DFT results

Task: estimate the DFT-HSE06 result for an O vacancy (charge +1; the missing O was bonded to 2 Ga and 2 Zn; nearest metals Zn at 1.9 Å, Ga at 2.0 Å, Ga at 2.5 Å, Zn at 2.6 Å and Zn at 3.1 Å) in amorphous Ga-Zn mixed oxide with a molar Ga-to-Zn ratio of 1:1 (remark: not checked against measurements; a learned potential made the glass).
Answer: energy relative to the mean of the two neighbouring charge states (positive if this form is never stable) 0.85 eV

Q: What does DFT-HSE06 give for an O vacancy (charge +1; the missing O was bonded to 2 Ga and 1 Zn; nearest metals Ga at 1.4 Å, Ga at 1.7 Å, Zn at 2.6 Å, Zn at 3.1 Å and Zn at 3.2 Å) in amorphous Ga-Zn oxide (Ga:Zn = 1:5) (remark: not checked against measurements; a learned potential made the glass; the structure isn't a minimum in HSE06)?
A: The energy relative to the mean of the two neighbouring charge states (positive if this form is never stable) is 0.79 eV.

Q: What does DFT-HSE06 give for an O vacancy holding one H (charge 0; as H on metal; the missing O was bonded to 2 In and 1 Ga; nearest metals Ga at 1.8 Å, In at 2.3 Å, In at 2.6 Å, In at 3.7 Å and In at 3.7 Å) in amorphous In-Ga mixed oxide with a molar In-to-Ga ratio of 1:1 (remark: not checked against measurements; a learned potential made the glass; it may ionize in a larger cell)?
A: The energy relative to the mean of the two neighbouring charge states (positive if this form is never stable) is 0.31 eV.

Task: estimate the DFT-HSE06 result for an O vacancy (charge +1; the missing O was bonded to 1 In and 2 Ga; nearest metals Ga at 1.5 Å, Ga at 2.5 Å, In at 2.6 Å, In at 3.4 Å and Ga at 3.6 Å) in amorphous In-Ga mixed oxide with a molar In-to-Ga ratio of 1:5 (remark: not checked against measurements; a learned potential made the glass).
Answer: energy relative to the mean of the two neighbouring charge states (positive if this form is never stable) 1.72 eV

Q: What does DFT-HSE06 give for an O vacancy (charge +1; the missing O was bonded to 3 Ga; nearest metals Ga at 1.6 Å, Ga at 1.7 Å, Ga at 2.6 Å, Ga at 3.3 Å and Ga at 3.4 Å) in amorphous Ga-Zn oxide (Ga:Zn = 5:1) (remark: not checked against measurements; a learned potential made the glass; the structure isn't a minimum in HSE06)?
A: The energy relative to the mean of the two neighbouring charge states (positive if this form is never stable) is 2.06 eV.

Task: estimate the DFT-HSE06 result for an O vacancy holding one H (charge 0; as H on metal; the missing O was bonded to 3 Ga; nearest metals Ga at 2.2 Å, Ga at 2.4 Å, Ga at 2.6 Å, Ga at 3.1 Å and Ga at 3.3 Å) in amorphous Ga2O3 (remark: not checked against measurements; a learned potential made the glass).
Answer: energy relative to the mean of the two neighbouring charge states (positive if this form is never stable) 1.05 eV

Task: estimate the DFT-HSE06 result for an O vacancy (charge +1; the missing O was bonded to 3 Zn; nearest metals Zn at 1.9 Å, Zn at 1.9 Å, Zn at 2.5 Å, Zn at 3.0 Å and Zn at 3.0 Å) in amorphous In-Ga-Zn-O (In:Ga:Zn = 1:1:4) (remark: not checked against measurements; a learned potential made the glass; it may ionize in a larger cell).
Answer: energy relative to the mean of the two neighbouring charge states (positive if this form is never stable) 0.28 eV

Q: What does DFT-HSE06 give for an O vacancy holding one H (charge 0; as H on metal; the missing O was bonded to 3 In and 1 Zn; nearest metals Zn at 1.6 Å, In at 2.1 Å, In at 2.2 Å, In at 3.6 Å and In at 3.6 Å) in amorphous In-Ga-Zn-O (In:Ga:Zn = 4:1:1) (remark: not checked against measurements; a learned potential made the glass)?
A: The energy relative to the mean of the two neighbouring charge states (positive if this form is never stable) is 0.96 eV.